First-principles data

Crystal	Case	Theory	Remark	Isotropic hyperfine interaction with the ²⁹Si nucleus [MHz]	Anisotropic part b of the silicon-29 hyperfine interaction (where A∥ = a + 2b) [MHz]
silicon	$\mathrm{In_{Si}}$-$\mathrm{Fe_{i}}$, charge 0, spin 3/2, about C2v symmetry, nucleus: Si with 4 Si at 2.35 to 2.36 Å, 5.95 Å from the atom with the most spin, mean of 2 alike	DD-PBE0 on HSE06 geometries	the isotropic part lacks core polarization	-4.47	-0.67